Compound & Symmetry & Functional & Result \\
\hline
Sc$_6$HfIn$_5$ & No. 71 & DFT-r2SCAN & number of 5p electrons per indium atom in filled states 2.5; centre of gravity of the occupied In 5p states with respect to the Fermi energy -2.39 eV \\
Ra$_2$Cu$_2$CmNbO$_8$ & No. 123 & r²SCAN+U & number of 4d electrons per niobium atom in filled states 2.6; DOS-weighted average of E − E$_{VBM}$ over occupied Nb 4d states -4.74 eV; number of 2p electrons per oxygen atom in filled states 5.1; DOS-weighted average of E − E$_{VBM}$ over occupied O 2p states -3.05 eV \\
Ni4AuIn & F-43m & DFT-r2SCAN & number of 5p electrons per indium atom in filled states 2.5; centre of gravity of the occupied In 5p states with respect to the Fermi energy -4.40 eV \\
VMnCo$_4$Si$_2$ & No. 166 & DFT-r2SCAN & number of 3p electrons per silicon atom in filled states 3.2; centre of gravity of the occupied Si 3p states with respect to the Fermi energy -4.93 eV \\
La$_3$GeSe$_2$ & No. 71 & r²SCAN+rVV10 & number of 5d electrons per lanthanum atom in filled states 2.0; number of 4f electrons per lanthanum atom in filled states 0.2; centre of gravity of the occupied La 4f states with respect to the Fermi energy -2.13 eV; number of 4s electrons per germanium atom in filled states 1.3; centre of gravity of the occupied Ge 4s states with respect to the Fermi energy -7.71 eV; number of 4p electrons per germanium atom in filled states 3.0 \\
Tl$_3$Bi$_3$PaSe$_8$ & No. 166 & r²SCAN+rVV10 & number of 6d electrons per protactinium atom in filled states 2.4; number of 5f electrons per protactinium atom in filled states 1.8; DOS-weighted average of E − E$_{VBM}$ over occupied Pa 5f states -1.00 eV; number of 4p electrons per selenium atom in filled states 4.5; DOS-weighted average of E − E$_{VBM}$ over occupied Se 4p states -3.15 eV \\
CuPuZrS4 & Imma & DFT-r2SCAN & number of 3p electrons per sulfur atom in filled states 4.6; centre of gravity of the occupied S 3p states with respect to the Fermi energy -3.63 eV \\
GdCo$_3$P$_2$ & No. 59 & DFT-r2SCAN & number of 5d electrons per gadolinium atom in filled states 2.5; centre of gravity of the occupied Gd 5d states with respect to the Fermi energy -3.42 eV; number of 4f electrons per gadolinium atom in filled states 7.1; centre of gravity of the occupied Gd 4f states with respect to the Fermi energy -4.60 eV; number of 3d electrons per cobalt atom in filled states 7.9; centre of gravity of the occupied Co 3d states with respect to the Fermi energy -2.10 eV \\
C16H19NO2 & C2 & r²SCAN+rVV10 & number of 2p electrons per carbon atom in filled states 2.9; DOS-weighted average of E − E$_{VBM}$ over occupied C 2p states -4.22 eV; number of 1s electrons per hydrogen atom in filled states 0.7; DOS-weighted average of E − E$_{VBM}$ over occupied H 1s states -5.32 eV; number of 2p electrons per oxygen atom in filled states 4.7; DOS-weighted average of E − E$_{VBM}$ over occupied O 2p states -2.76 eV \\
NiPtIn$_4$ & No. 123 & DFT-r2SCAN & number of 5p electrons per indium atom in filled states 2.0; centre of gravity of the occupied In 5p states with respect to the Fermi energy -3.47 eV \\
Ni$_7$In$_2$GaAs$_2$ & No. 12 & DFT-r2SCAN & number of 4s electrons per gallium atom in filled states 1.3; centre of gravity of the occupied Ga 4s states with respect to the Fermi energy -7.64 eV; number of 4p electrons per gallium atom in filled states 2.6; centre of gravity of the occupied Ga 4p states with respect to the Fermi energy -4.10 eV; number of 4s electrons per arsenic atom in filled states 1.7; centre of gravity of the occupied As 4s states with respect to the Fermi energy -11.63 eV \\
Sr$_6$CdSn(BO$_3$)$_6$ & No. 148 & DFT-r2SCAN & number of 2p electrons per boron atom in filled states 1.0; DOS-weighted average of E − E$_{VBM}$ over occupied B 2p states -4.01 eV; number of 2p electrons per oxygen atom in filled states 5.1; DOS-weighted average of E − E$_{VBM}$ over occupied O 2p states -2.35 eV \\